Calculated properties

rhombohedral EuLiO₂ (space group No. 166) by SevenNet-l3i5 (machine-learned potential) => lowest zone-center optical phonon frequency (negative if imaginary) 101.1 cm-1